Computed values

tetragonal CuGaHg₂S₄ (I4̄2m) by PBEsol -> E_f -0.39 eV per atom
trigonal Si₅Sn (P3m1) by PBEsol -> E_f 0.10 eV per atom